Relaxed structures from a DFT study of O2 adsorbed on GaAs(110), with one OH on each top Ga and one H on each top As

They can include metastable forms and reference structures, such as a clean host or a free molecule. Learned potentials proposed many of the starting structures, and made any amorphous part.

A slab (As30Ga30H24O14), relaxed in r2SCAN+rVV10 with the first 42 atoms held:
98
Lattice="11.9803 0 0 0 11.2952 0 0 0 29" pbc="T T F"
H 0.693 4.458 5.005
H 4.683 4.457 5.003
H 8.671 4.458 5
H 0.688 10.106 5.002
H 4.677 10.106 5
H 8.676 10.107 5.001
O 3.862 4.509 5.504
O 7.853 4.507 5.505
O 11.853 4.505 5.507
O 3.858 10.156 5.505
O 7.857 10.155 5.505
O 11.848 10.156 5.504
H 2.028 2.266 5.864
H 6.022 2.264 5.863
H 10.014 2.266 5.864
H 2.027 7.912 5.863
H 6.022 7.912 5.863
H 10.016 7.911 5.863
Ga 0.007 5.607 6.942
Ga 4 5.609 6.94
Ga 7.993 5.608 6.941
Ga 0.006 11.257 6.94
Ga 3.999 11.257 6.94
Ga 7.994 11.256 6.94
As 2.003 1.36 7.065
As 5.997 1.359 7.064
As 9.991 1.36 7.066
As 2.004 7.007 7.065
As 5.997 7.007 7.065
As 9.991 7.006 7.065
Ga 1.995 2.848 9.015
Ga 5.989 2.847 9.014
Ga 9.982 2.848 9.015
As 0 4.254 8.992
As 3.993 4.253 8.988
As 7.986 4.253 8.988
Ga 1.995 8.495 9.015
Ga 5.989 8.495 9.014
Ga 9.983 8.493 9.014
As -0.001 9.901 8.988
As 3.993 9.901 8.988
As 7.987 9.9 8.988
Ga 3.98 0.02 10.985
Ga 7.993 0.025 10.982
As 1.97 1.422 11.001
As 5.983 1.417 10.988
As 10.007 1.43 11.016
Ga 7.978 5.65 10.989
Ga 11.966 5.638 11.033
Ga 4.01 5.652 10.954
As 1.999 7.034 10.969
As 5.991 7.072 10.99
As 9.98 7.062 10.985
Ga 0.006 11.254 11.039
As 3.98 4.21 12.902
Ga 2.083 8.477 12.913
Ga 5.997 2.81 12.992
Ga 1.946 2.872 12.973
Ga 9.995 2.906 12.986
As 7.953 4.254 12.983
Ga 6.004 8.51 12.963
Ga 9.967 8.492 12.958
As 4.02 9.93 12.998
As 7.989 9.914 12.967
As 0.005 4.346 13.123
As 0.037 9.834 13.083
O 2.4 7.076 14.255
Ga 3.841 5.768 14.726
As 2.006 1.392 14.908
As 9.961 1.377 14.877
As 5.894 7.028 14.915
As 9.817 7.027 14.875
As 6.001 1.33 14.957
Ga 7.877 5.592 15.038
Ga 8.018 11.225 15.032
Ga 11.969 0.026 15.066
Ga 3.985 11.254 15.071
Ga 11.733 5.569 15.316
O 2.472 7.684 15.637
H 9.74 7.966 16.048
H 2.018 2.316 16.097
H 6.045 2.259 16.14
H 9.979 2.258 16.093
O 3.168 4.839 16.125
H 5.843 7.924 16.124
H 3.493 9.331 16.268
O 10.968 4.321 16.442
O 8.089 10.046 16.4
O 7.924 4.503 16.473
H 0.223 8.144 16.537
O 3.879 10.181 16.515
O 11.766 10.462 16.649
H 8.854 4.365 16.714
As 1.183 6.977 16.766
H 3.499 5.135 16.979
H 8.832 10.224 16.988
H 11.576 4.026 17.126
H 0.624 10.31 17.098

A slab (As30Ga30H24O14), relaxed in r2SCAN+rVV10 with the first 42 atoms held:
98
Lattice="11.9803 0 0 0 11.2952 0 0 0 29" pbc="T T F"
H 0.693 4.458 5.005
H 4.683 4.457 5.003
H 8.671 4.458 5
H 0.688 10.106 5.002
H 4.677 10.106 5
H 8.676 10.107 5.001
O 3.862 4.509 5.504
O 7.853 4.507 5.505
O 11.853 4.505 5.507
O 3.858 10.156 5.505
O 7.857 10.155 5.505
O 11.848 10.156 5.504
H 2.028 2.266 5.864
H 6.022 2.264 5.863
H 10.014 2.266 5.864
H 2.027 7.912 5.863
H 6.022 7.912 5.863
H 10.016 7.911 5.863
Ga 0.007 5.607 6.942
Ga 4 5.609 6.94
Ga 7.993 5.608 6.941
Ga 0.006 11.257 6.94
Ga 3.999 11.257 6.94
Ga 7.994 11.256 6.94
As 2.003 1.36 7.065
As 5.997 1.359 7.064
As 9.991 1.36 7.066
As 2.004 7.007 7.065
As 5.997 7.007 7.065
As 9.991 7.006 7.065
Ga 1.995 2.848 9.015
Ga 5.989 2.847 9.014
Ga 9.982 2.848 9.015
As 0 4.254 8.992
As 3.993 4.253 8.988
As 7.986 4.253 8.988
Ga 1.995 8.495 9.015
Ga 5.989 8.495 9.014
Ga 9.983 8.493 9.014
As -0.001 9.901 8.988
As 3.993 9.901 8.988
As 7.987 9.9 8.988
Ga 4.01 5.664 10.944
Ga 3.979 0.02 10.987
Ga 7.996 0.029 10.977
As 1.969 1.422 10.996
As 5.983 1.417 10.988
As 10.008 1.431 11.024
Ga 7.983 5.641 10.997
Ga 11.958 5.635 11.034
As 1.994 7.034 10.971
As 5.996 7.07 10.988
As 9.978 7.063 10.984
Ga 0.005 11.253 11.038
Ga 1.946 2.901 12.944
As 3.982 4.226 12.886
Ga 2.079 8.476 12.918
As 7.991 9.903 12.949
Ga 5.99 2.822 12.983
Ga 9.997 2.869 13.027
As 7.963 4.242 12.996
Ga 6.002 8.507 12.963
Ga 9.975 8.489 12.959
As 4.019 9.929 13.003
As 11.97 4.345 13.125
As 0.039 9.838 13.083
O 2.394 7.072 14.258
Ga 3.837 5.765 14.723
As 5.975 1.343 14.946
As 9.953 1.313 14.926
As 1.997 1.44 14.87
As 5.891 7.024 14.911
As 9.819 7.036 14.884
Ga 7.879 5.596 15.043
Ga 7.964 11.197 15.004
Ga 0.03 0.016 15.082
Ga 3.944 11.277 15.06
Ga 11.731 5.568 15.321
O 2.477 7.664 15.647
H 9.737 7.985 16.049
H 9.947 2.208 16.132
H 6.037 2.272 16.129
H 2.019 2.352 16.067
O 3.192 4.805 16.113
H 5.846 7.924 16.116
H 3.463 9.347 16.261
O 7.916 9.917 16.286
O 10.956 4.307 16.426
O 7.929 4.512 16.483
O 3.722 10.24 16.524
H 0.238 8.132 16.58
H 8.862 4.367 16.71
O 0.106 10.428 16.656
As 1.189 6.954 16.779
H 3.479 5.128 16.972
H 1.021 10.361 16.957
H 11.562 3.999 17.108
H 7.893 10.26 17.184

A slab (As30Ga30H24O14), relaxed in r2SCAN+rVV10 with the first 42 atoms held:
98
Lattice="11.9803 0 0 0 11.2952 0 0 0 29" pbc="T T F"
H 0.693 4.458 5.005
H 4.683 4.457 5.003
H 8.671 4.458 5
H 0.688 10.106 5.002
H 4.677 10.106 5
H 8.676 10.107 5.001
O 3.862 4.509 5.504
O 7.853 4.507 5.505
O 11.853 4.505 5.507
O 3.858 10.156 5.505
O 7.857 10.155 5.505
O 11.848 10.156 5.504
H 2.028 2.266 5.864
H 6.022 2.264 5.863
H 10.014 2.266 5.864
H 2.027 7.912 5.863
H 6.022 7.912 5.863
H 10.016 7.911 5.863
Ga 0.007 5.607 6.942
Ga 4 5.609 6.94
Ga 7.993 5.608 6.941
Ga 0.006 11.257 6.94
Ga 3.999 11.257 6.94
Ga 7.994 11.256 6.94
As 2.003 1.36 7.065
As 5.997 1.359 7.064
As 9.991 1.36 7.066
As 2.004 7.007 7.065
As 5.997 7.007 7.065
As 9.991 7.006 7.065
Ga 1.995 2.848 9.015
Ga 5.989 2.847 9.014
Ga 9.982 2.848 9.015
As 0 4.254 8.992
As 3.993 4.253 8.988
As 7.986 4.253 8.988
Ga 1.995 8.495 9.015
Ga 5.989 8.495 9.014
Ga 9.983 8.493 9.014
As -0.001 9.901 8.988
As 3.993 9.901 8.988
As 7.987 9.9 8.988
Ga 3.976 5.695 10.933
Ga 3.993 0.016 11.006
Ga 7.985 0.028 10.982
As 1.994 1.409 10.984
As 9.992 1.412 10.991
Ga 11.978 5.626 10.994
Ga 7.987 5.656 10.991
As 9.995 7.045 10.975
As 1.97 7.06 10.981
As 5.99 7.07 10.974
Ga 0.012 11.273 11.008
As 5.993 1.446 11.08
As 3.982 4.265 12.869
Ga 10.026 8.47 12.943
Ga 5.991 8.566 12.892
As 8.034 9.868 12.933
Ga 2.016 2.816 12.971
Ga 9.933 2.858 12.956
As 11.977 4.19 12.976
As 7.978 4.31 13.021
Ga 2.014 8.4 13.012
As 0.033 9.87 13.018
As 3.957 9.876 12.998
Ga 5.981 2.887 13.112
As 6.054 7.155 14.839
As 2.017 1.316 14.92
As 9.873 1.367 14.895
Ga 4.209 5.583 14.875
As 10.093 7.016 14.914
Ga 11.916 0.006 15.029
Ga 0.029 5.496 15.015
Ga 8.028 5.755 15.026
As 2.082 6.83 14.966
O 6.285 0.362 15.124
Ga 8.088 10.983 15.09
Ga 3.717 10.833 15.247
As 5.529 2.221 15.473
H 6.877 2.657 16.016
H 5.98 8.044 16.05
O 5.446 10.79 15.968
H 1.995 2.207 16.134
H 9.937 2.238 16.122
O 4.891 4.29 16.064
H 2.078 7.782 16.133
H 10.135 7.933 16.102
O 11.826 4.287 16.364
H 5.71 4.606 16.497
O 2.821 9.831 16.497
O 8.413 9.908 16.491
O 11.74 10.259 16.502
O 7.63 4.912 16.599
H 0.643 9.995 16.8
H 9.324 10.018 16.796
H 8.369 4.467 17.023
H 0.097 4.633 17.225
H 3.409 9.622 17.231

A slab (As30Ga30H24O14), relaxed in r2SCAN+rVV10 with the first 42 atoms held:
98
Lattice="11.9803 0 0 0 11.2952 0 0 0 29" pbc="T T F"
H 0.693 4.458 5.005
H 4.683 4.457 5.003
H 8.671 4.458 5
H 0.688 10.106 5.002
H 4.677 10.106 5
H 8.676 10.107 5.001
O 3.862 4.509 5.504
O 7.853 4.507 5.505
O 11.853 4.505 5.507
O 3.858 10.156 5.505
O 7.857 10.155 5.505
O 11.848 10.156 5.504
H 2.028 2.266 5.864
H 6.022 2.264 5.863
H 10.014 2.266 5.864
H 2.027 7.912 5.863
H 6.022 7.912 5.863
H 10.016 7.911 5.863
Ga 0.007 5.607 6.942
Ga 4 5.609 6.94
Ga 7.993 5.608 6.941
Ga 0.006 11.257 6.94
Ga 3.999 11.257 6.94
Ga 7.994 11.256 6.94
As 2.003 1.36 7.065
As 5.997 1.359 7.064
As 9.991 1.36 7.066
As 2.004 7.007 7.065
As 5.997 7.007 7.065
As 9.991 7.006 7.065
Ga 1.995 2.848 9.015
Ga 5.989 2.847 9.014
Ga 9.982 2.848 9.015
As 0 4.254 8.992
As 3.993 4.253 8.988
As 7.986 4.253 8.988
Ga 1.995 8.495 9.015
Ga 5.989 8.495 9.014
Ga 9.983 8.493 9.014
As -0.001 9.901 8.988
As 3.993 9.901 8.988
As 7.987 9.9 8.988
As 1.994 1.41 10.989
As 5.985 1.411 10.992
As 9.984 1.409 10.982
Ga 7.982 5.643 11.003
Ga 4.014 5.653 10.986
Ga 11.969 5.67 10.975
As 2.003 7.044 10.965
As 5.996 7.079 10.999
As 9.973 7.075 11
Ga 3.989 11.282 11.02
Ga 7.982 11.288 10.995
Ga 11.977 11.277 11.028
Ga 2.013 2.887 12.93
As 11.973 4.253 12.943
Ga 6.021 2.769 13.027
Ga 9.981 2.822 12.971
As 4.04 4.242 12.97
As 7.986 4.241 13.007
Ga 1.99 8.432 12.978
Ga 5.976 8.517 12.982
Ga 9.973 8.5 12.993
As 3.956 9.889 13.039
As 7.981 9.915 13.002
As 0.012 9.879 13.051
As 2.015 6.86 14.839
As 10.072 1.358 14.887
As 1.997 1.502 14.918
As 6.01 7.042 14.922
As 9.982 6.987 14.921
As 5.941 1.274 14.951
Ga 11.963 5.565 15.023
Ga 4.064 5.583 15.051
Ga 7.973 5.608 15.058
Ga 8.028 11.237 15.092
Ga 3.754 11.016 15.249
Ga 0.164 11.055 15.245
O 1.931 10.267 15.933
H 10.047 2.321 16.047
H 6.049 2.255 16.093
H 2.053 2.427 16.104
H 10.002 7.882 16.13
H 6.004 7.956 16.117
O 4.036 4.438 16.449
O 11.79 4.409 16.409
O 8.28 10.083 16.441
O 7.724 4.54 16.499
H 1.938 8.432 16.48
O 4.679 10.168 16.547
O 11.181 10.269 16.582
H 9.222 10.114 16.686
H 4.884 4.412 16.907
H 8.539 4.341 16.971
H 0.533 4.465 17.041
O 1.901 9.275 16.989
H 4.057 9.759 17.162
H 11.791 9.8 17.167

A slab (As30Ga30H24O14, net moment 2 μB), relaxed in r2SCAN+rVV10 with the first 42 atoms held:
98
Lattice="11.9803 0 0 0 11.2952 0 0 0 29" pbc="T T F"
H 0.693 4.458 5.005
H 4.683 4.457 5.003
H 8.671 4.458 5
H 0.688 10.106 5.002
H 4.677 10.106 5
H 8.676 10.107 5.001
O 3.862 4.509 5.504
O 7.853 4.507 5.505
O 11.853 4.505 5.507
O 3.858 10.156 5.505
O 7.857 10.155 5.505
O 11.848 10.156 5.504
H 2.028 2.266 5.864
H 6.022 2.264 5.863
H 10.014 2.266 5.864
H 2.027 7.912 5.863
H 6.022 7.912 5.863
H 10.016 7.911 5.863
Ga 0.007 5.607 6.942
Ga 4 5.609 6.94
Ga 7.993 5.608 6.941
Ga 0.006 11.257 6.94
Ga 3.999 11.257 6.94
Ga 7.994 11.256 6.94
As 2.003 1.36 7.065
As 5.997 1.359 7.064
As 9.991 1.36 7.066
As 2.004 7.007 7.065
As 5.997 7.007 7.065
As 9.991 7.006 7.065
Ga 1.995 2.848 9.015
Ga 5.989 2.847 9.014
Ga 9.982 2.848 9.015
As 0 4.254 8.992
As 3.993 4.253 8.988
As 7.986 4.253 8.988
Ga 1.995 8.495 9.015
Ga 5.989 8.495 9.014
Ga 9.983 8.493 9.014
As -0.001 9.901 8.988
As 3.993 9.901 8.988
As 7.987 9.9 8.988
Ga -0.001 0.004 10.992
Ga 3.993 0.003 10.992
Ga 7.986 0.002 10.992
As 1.997 1.418 10.995
As 5.989 1.418 10.994
As 9.983 1.417 10.993
Ga 3.993 5.648 10.995
Ga 7.986 5.648 10.993
Ga 11.979 5.649 10.997
As 1.996 7.062 10.99
As 5.99 7.062 10.991
As 9.983 7.063 10.994
Ga 1.998 2.848 12.976
Ga 5.986 2.849 12.975
Ga 9.982 2.844 12.975
As -0.001 4.25 13.001
As 3.992 4.259 13.007
As 7.987 4.251 12.998
Ga 1.995 8.498 12.963
Ga 5.989 8.493 12.968
Ga 9.983 8.495 12.972
As -0.001 9.902 12.995
As 3.994 9.901 12.995
As 7.986 9.9 12.996
As 2.006 1.356 14.924
As 5.995 1.359 14.922
As 9.991 1.353 14.925
As 2.002 7.017 14.913
As 6.004 7.011 14.92
As 9.993 7.006 14.921
Ga 0.011 5.611 15.045
Ga 7.996 5.607 15.044
Ga 0.009 11.252 15.046
Ga 4 11.251 15.047
Ga 7.99 11.254 15.045
Ga 4 5.623 15.055
H 2.03 2.26 16.127
H 6.017 2.263 16.125
H 10.014 2.259 16.126
H 2.005 7.936 16.103
H 6.046 7.927 16.112
H 10.016 7.911 16.124
O 3.85 4.522 16.49
O 7.862 4.507 16.48
O 11.872 4.514 16.485
O 3.865 10.146 16.482
O 7.84 10.149 16.477
O 11.863 10.144 16.478
H 0.717 4.473 16.98
H 4.659 4.492 17.011
H 8.68 4.467 16.987
H 0.702 10.103 16.982
H 4.696 10.07 16.962
H 8.655 10.096 16.987
O 4.246 7.369 18.2
O 3.094 7.454 18.545
